Simulation summary

* Ba4Sb2O9 (space group P63/m): r2SCAN theoretical bandgap energy 3.9 eV
* Mg4Sn4O11 (space group P1), neutral vacancy on the O sublattice: r2SCAN with the RPA's correction V_O formation energy (RPA-corrected) 3.66 eV